Simulation summary

Crystal, Space group, System, Method, Remark, Result
clean p(2×2)-reconstructed Ge(100) surface with asymmetric dimers, -, "band of the Ge-N stretch of N bonded to two C and Ge (the higher in wavenumber of 2 such; one mode per cell) at the reacting site after the step Hf(NEtMe)4 → Hf(NEtMe)3* + NEtMe*, A_cell = 1.3 nm²", rev-vdW-DF2, the product may have lower forms, harmonic wavenumber 539 cm-1
Ta diffusion along the Σ7 (21-30)[0001] symmetric tilt grain boundary in hcp Ru, -, -, DFT-PBEsol, the same calculation in r2SCAN missed its lab check, segregation energy from its most stable site in bulk Ru (negative if bound) -1.14 eV
the first transition state in the aqueous oxidation of the Si-Ge bond of SiH3-GeH3 (a cluster model of SiGe) by H2O2 with F⁻, -, "3 further explicit waters, etchant at 1 mol/L, its parts already together, multistep oxidation; at this point: Si-O forms and 2 H transfers", ωB97M-V/SMD//B3LYP-D4, -, Si-Ge Wiberg bond order (bond to the leaving group) 0.99; intrinsic atomic orbital charge on the central Si 0.50 e; intrinsic atomic orbital charge on the leaving Ge 0.20 e; Si-O Wiberg bond order (forming bond) 0.18
tungsten interstitial in amorphous SiO₂, -, mean of per-cell minimum-energy sites, r2SCAN+rVV10 on r2SCAN geometries, not checked against measurements; a learned potential made the glass, transition level above valence band (+3/+2) 0.83 eV; transition level above valence band (+2/+1) 1.88 eV; transition level above valence band (+1/0) 3.27 eV
amorphous oxide with a metal composition of In:Ga:Zn = 2:1:2, -, "O atom (bonded to 3 In and 1 Ga; 2.75 Å from the defect) at interstitial H (charge -1; as H on metal; nearest metals In at 1.8 Å, Zn at 1.9 Å, Ga at 2.7 Å, Zn at 2.8 Å and In at 3.6 Å)", HSE06 on r2SCAN geometries, such values missed their lab check; a learned potential made the glass; usually not the lowest form at this charge; includes a lasting rearrangement of the glass, quadrupole coupling C_Q of ¹⁷O 3.59 MHz
a single Ni adatom on Ir(100), -, -, DFT-PBEsol, the same calculation in r2SCAN+rVV10 missed its lab check on metal adatoms; functionals disagree on its spin, adsorption energy from the free atom (negative if bound) -5.447 eV
amorphous In-Ga-Zn oxide (In:Ga:Zn = 1:1:4), -, "Ga atom (bonded to 4 O; 3.69 Å from the defect) at interstitial H (charge +1; as a hydroxyl; nearest metals Zn at 2.4 Å, In at 2.5 Å, Zn at 2.5 Å, In at 2.6 Å and Zn at 2.7 Å)", DFT-r2SCAN, "not checked against measurements; a learned potential made the glass; includes a lasting rearrangement of the glass; without the cell's charged background, about 0.2 eV higher per unit of positive charge; with the core hole its sign may differ", initial-state Ga 1s binding-energy shift (relative to its element's mean in the defect-free film) 0.12 eV; initial-state Ga 1s binding-energy shift (relative to the same atom without the defect) -0.06 eV
wurtzite zinc oxide, P6₃mc, "N–Al complex (N_O–Al_Zn), lowest-energy configuration for each charge state", DD-r2SCAN, the pair may not be bound; not checked against measurements, "lowest principal value of the elastic dipole (positive if it expands the crystal) (charge +1, Fermi level at the valence band top) -3.2 eV; middle principal value of the elastic dipole (positive if it expands the crystal) (charge +1, Fermi level at the valence band top) 1.1 eV; highest principal value of the elastic dipole (positive if it expands the crystal) (charge +1, Fermi level at the valence band top) 1.5 eV"
homogeneous gas-phase step Sc(N(CH₃)₂)3 + Cl ⟶ HCl + Sc(CH₃NCH₂)(N(CH₃)₂)2, -, -, ωB97X-D3(BJ), -, reaction entropy at 298 K and 1 bar 35.7 J/(mol K); zero-point contribution to the reaction enthalpy -16.2 kJ/mol
"hydroxylated rutile SnO2(110), with 4.7 terminal OH and 4.7 bridging OH per nm²", -, "reaction O-H* + SnH4 → O-SnH3* + H2 (first ligand exchange), 1.29 nm² cell", rev-vdW-DF2//r2SCAN+rVV10, not checked against measurements; sensitive to the slab's thickness, "adsorption energy before reaction (negative if bound) -0.25 eV; reaction energy (from the separated reactants to the separated products) -0.19 eV; reaction energy (from the separated reactants to the separated products, at the best site found) -0.26 eV; reaction energy (from the separated reactants to the adsorbed products, before desorption) -0.27 eV; desorption energy of the gaseous product 0.07 eV"
a single V adatom on bare MgO(100), -, -, r2SCAN+rVV10, functionals disagree on its spin, distance to the nearest O atom (at its lowest site) 1.99 Å; height above the clean surface's outermost atom (at its lowest site) 2.16 Å; Bader charge (at its lowest site) 0.03 e; magnitude of its Hirshfeld spin moment (at its lowest site) 2.90 μB
α-Al2O3, R-3c, "Mg on Al's site next to interstitial H, net spin 1 μB at charge +1 and 0 μB at charge 0, in a metastable form at charge +1", HISS + one-dimensional multiphonon theory with HSE06 coupling, "one charge is never the lowest (negative U); such values missed their lab check badly, and real capture can be far faster", direct multiphonon capture cross-section at 300 K (hole capture at charge 0) 6.9e-17 cm²
"P42/nmc tetragonal ZrO₂:(Sc,H), Sc on 3.12% of cation sites, H on 1.56% of anion sites", -, "relaxed lattice parameters and positions (zero stress), one Zr₃₁ScO₆₃H SQS, no configurational averaging", DFT (LDA), the same calculation in r2SCAN+rVV10 missed its lab check, mean static permittivity (at fixed strain) 39.3; lowest principal static permittivity (at fixed strain) 20.5; middle principal static permittivity (at fixed strain) 47.6; highest principal static permittivity (at fixed strain) 49.8
bixbyite Y₂O₃ exposing an adsorbate-free (111) plane, -, "O atom (bonded to Mo, and to Y of the surface) of intact adsorbed MoO2Cl2, adsorbed at a surface density of 0.52 × 10¹⁴ per cm²", r2SCAN ΔSCF on r2SCAN+rVV10 geometries, "not checked against measurements; partly dissociated, with a bond stretched by over 18%; at best metastable, as a reacted form is lower; less sure, as electrons probably drifted into a level that the hole pulls down", core-level O 1s binding-energy shift (relative to O bonded to Mo in gaseous MoO2Cl2) -2.51 eV; final-state (screening) part of the O 1s shift (relative to O bonded to Mo in gaseous MoO2Cl2) -1.45 eV
uncovered (110) face of molybdenum, -, "band of the C-H stretch of CH bonded to two C and two Mo (mixed with the antisymmetric C-H stretch of CH3 bonded to C; one mode per cell) at the reacting site after the step Pt(MeCp)Me3 → Pt(MeCp)Me2* + Me*, A_cell = 1.1 nm²", DFT-PBEsol, "such values missed their lab check in r2SCAN+rVV10; other bonds also changed, which the equation doesn't show; the product may have lower forms", harmonic wavenumber 3010 cm-1
amorphous indium zinc oxide with an atomic In:Zn ratio of 1:5, -, "Zn atom (bonded to 4 O; 3.83 Å from the defect) at interstitial H (charge -1; as H on metal; nearest metals Zn at 1.6 Å, Zn at 1.7 Å, Zn at 2.9 Å, Zn at 3.2 Å and Zn at 3.2 Å)", DFT-r2SCAN, "not checked against measurements; a learned potential made the glass; usually not the lowest form at this charge; includes a lasting rearrangement of the glass; without the cell's charged background, about 0.2 eV higher per unit of positive charge; with the core hole its sign may differ", initial-state Zn 1s binding-energy shift (relative to its element's mean in the defect-free film) -0.36 eV; initial-state Zn 1s binding-energy shift (relative to the same atom without the defect) -0.03 eV
amorphous In-Zn oxide (In:Zn = 1:2), -, "O atom (bonded to 1 In and 3 Zn at 1.93 to 2.47 Å), defect-free, quenched sample 4", r2SCAN with semicore states, such values missed their lab check; a learned potential made the glass, quadrupole coupling C_Q of ¹⁷O -1.69 MHz
amorphous gallium zinc oxide with an atomic Ga:Zn ratio of 1:2, -, "Zn atom (bonded to 4 O; 3.72 Å from the defect) (the higher in coupling of 2 such) at interstitial H (charge -1; as a hydroxyl; nearest metals Ga at 2.3 Å, Ga at 2.5 Å, Ga at 2.5 Å, Zn at 3.0 Å and Zn at 3.5 Å)", DFT-r2SCAN, "such values missed their lab check; a learned potential made the glass; metals trap two of the electrons, and in HSE06 such forms are almost never as stable as charge +1", quadrupole coupling C_Q of ⁶⁷Zn 30.4 MHz; field-gradient asymmetry η 0.19
cobalt monosilicide, P2₁3, "B20 structure, tensile strain along [111] with all other stress components zero", DFT-r2SCAN, -, strain energy (at 1% tensile strain) 1.0 meV/atom; strain energy (at 2.5% tensile strain) 6.4 meV/atom; strain energy (at 5% tensile strain) 24.4 meV/atom; strain energy (at 7.5% tensile strain) 51.9 meV/atom; strain energy (at 10% tensile strain) 86.6 meV/atom; strain energy (at 12.5% tensile strain) 126.8 meV/atom
zinc-blende GaP, F-43m, "Mn on Ga's site, charge 0, spin 2, about C3v symmetry, nucleus: P with 4 Ga at 2.35 to 2.36 Å, 5.95 Å from the atom with the most spin, mean of 6 alike", DFT-HSE06, -, net spin on the atom (in its Voronoi cell) 0.004 electrons; net s spin on the atom (in its PAW sphere) 0.001 electrons; net p spin on the atom (in its PAW sphere) 0.001 electrons
gas-phase proton-transfer reaction WO₂Cl₂ + CH₃CH₂OH → WO₂(CH₃CH₂O)Cl + HCl, -, -, ωB97M-V//ωB97X-D3(BJ), this method missed its lab check on transition metals' reaction enthalpies, reaction enthalpy at 298 K -7.1 kJ/mol; Gibbs energy of reaction at 100 °C and 1 bar -0.7 kJ/mol; Gibbs energy of reaction at 200 °C and 1 bar 1.6 kJ/mol; Gibbs energy of reaction at 300 °C and 1 bar 3.9 kJ/mol; Gibbs energy of reaction at 400 °C and 1 bar 6.3 kJ/mol
GaAl₇N₈, Cm, "B atom occupying an Al lattice site (B_Al), ordered alloy, Wyckoff 4b, NN: 4 N, d_avg = 1.89 Å, Δμi = 0 vs. pure elements", DFT-HSE06, not checked against measurements, formation energy with Fermi level at valence band top (charge +1) 1.92 eV
cubic diamond (carbon), -, "Sn–Be complex (Sn_C–Be_C), charge 0, atom: C with 3 C at 1.52 to 1.56 Å, 1 Be at 1.66 Å and 1 Sn at 2.30 Å, 1.7 Å from the defect", r2SCAN ΔSCF, such values missed their lab check; one k-point can split like atoms by about 0.3 eV, core-level C 1s binding-energy shift (relative to the perfect crystal) -1.21 eV; initial-state part of the C 1s shift (relative to the perfect crystal) -1.03 eV; final-state (screening) part of the C 1s shift (relative to the perfect crystal) -0.18 eV
interstitial H near the interface of ZrO2/SiO2 on Si(001), -, "0.7 Å into the amorphous SiO2 from interface 2, the first interface of SiO2 with ZrO2, bonded to 1 O at charge +1, bonded to 1 Zr at charge -1, Fermi level at the VBM of Si, against H2 molecules", HISS, one site in one model; its depth differs with its charge; not checked against measurements, formation energy (charge -1) 0.89 eV
indium interstitial in amorphous La₂Si₂O₇, -, "defect charge +1, ensemble average over cells", HSE06 on r2SCAN geometries, not checked against measurements; a learned potential made the glass; a lower path may be missing, barrier to migrate 10 Å from its lowest site 2.54 eV
titanium dioxide, P4₂/mnm, "rutile type, shear system (001)[010], other stress components held at zero", DFT-r2SCAN, past the first instability in r2SCAN, true shear stress (at 3.5% shear strain) 4.48 GPa; true shear stress (at 7% shear strain) 8.94 GPa; true shear stress (at 10.5% shear strain) 13.3 GPa; true shear stress (at 14% shear strain) 17.6 GPa; true shear stress (at 17.5% shear strain) 21.7 GPa; true shear stress (at 21% shear strain) 25.6 GPa
an extra Zn atom in amorphous GeO2, -, "charge +1, mean over cells' lowest sites", DFT-r2SCAN, a learned potential made the glass; charge or spin leaves the guest in some cells, Bader charge of Zn 1.37 e; net spin moment 1 μB
amorphous indium gallium oxide with an atomic In:Ga ratio of 2:1, -, "Ga atom (neighbours O at 1.87, 1.88 and 1.91 Å; H at 1.55 Å; nearest metal Ga at 3.17 Å; 1.56 Å from the defect) at an O vacancy holding one H (charge +1; as H on metal; the missing O was bonded to 2 In and 2 Ga; nearest metals Ga at 1.8 Å, Ga at 2.6 Å, In at 2.7 Å, Ga at 3.5 Å and Ga at 3.5 Å)", LAK on r2SCAN geometries, such values missed their lab check; a learned potential made the glass; includes a lasting rearrangement of the glass, quadrupole coupling C_Q of ⁷¹Ga -23.9 MHz; field-gradient asymmetry η 0.71
triniobium aluminide, Pm3̄n, rearranged defect that started as C on the Al site, PBEsol + defect scattering theory, not checked against measurements; the lattice has imaginary phonons in one or more functionals; may not be converged with the cell's size; a host atom left its site as it relaxed; probably only metastable against splitting into two defects, residual resistivity in the dilute limit 54.3 μΩ cm per at.%
"aqueous conversion of [TaO(C2O4)(OH)3]²⁻ (distorted octahedral, singlet, ligand bound by 2 carboxyl O) to [Ta(C2O4)(OH)5]²⁻ (pentagonal bipyramidal, singlet, ligand bound by 2 carboxyl O)", -, "balanced by liquid water; ligand, in any protonation state: oxalate", LC-ωPBE-D3(BJ)/SMD//B3LYP-D4 with no outer waters, not checked against measurements, standard Gibbs energy change at 25 °C 30.7 kJ/mol
"strontium-doped Hf₀.₇₅Zr₀.₂₅O₂ in the polar Pca2_1 phase, Sr on 3.12% of cation sites with compensating V_O on 1.56% of O sites", -, "fully relaxed, one Hf₂₃Zr₈SrO₆₃ SQS, uniform switching through the tetragonal P4_2/nmc structure", HSE06 on r2SCAN+rVV10 geometries, not checked against measurements, switching barrier 60.3 meV per formula unit
Sn_In + F near the interface of amorphous HfO₂ on amorphous In₂O₃, -, 3.0 Å from interface 1 on the amorphous In₂O₃ side, DFT-r2SCAN, one site in one model; not checked against measurements, binding energy (positive if bound) relative to a free F atom (charge +1 before and after) 2.60 eV; binding energy (positive if bound) relative to a free F atom (Fermi level at mid-gap of amorphous In2O3) 3.03 eV; binding energy (positive if bound) relative to a free F atom (Fermi level at the CBM of amorphous In2O3) 3.59 eV